An O atom (bonded to 2 In and 1 Zn; 3.70 Å from the defect) at interstitial H (charge -1; as a hydroxyl; nearest metals Ga at 2.4 Å, Zn at 2.6 Å, In at 2.8 Å, Zn at 3.3 Å and Zn at 3.4 Å) in amorphous InGaZnO4 of low density (4.75 g/cm³) was studied in LAK on r2SCAN geometries (remark: such values missed their lab check; a learned potential made the glass; metals trap two of the electrons, and in HSE06 such forms are almost never as stable as charge +1; includes a lasting rearrangement of the glass), where its NQCC C_Q for ¹⁷O equals 2.46 MHz.
The band of the umbrella of CH3 bonded to N (mixed with the antisymmetric deformation of CH3 bonded to Si; 2 modes per cell) at the reacting site before the step O-H* + O-SiMe2(NMe2)* → (O)2SiMe2* + HNMe2 (earlier: SiMe2(NMe2)2 binds at O-H and loses NMe2 as HNMe2) on amorphous SiO<sub>2</sub> surface with 4.1 OH groups per nm² (simulation cell of 1.5 nm²) was studied in r2SCAN+rVV10 (remark: such values missed their lab check in r2SCAN+rVV10; one small patch, and a learned potential made the glass), where its lowest harmonic frequency in the band equals 1427 cm⁻¹ and its ν̃_harm of the band's highest-wavenumber component equals 1459 cm⁻¹.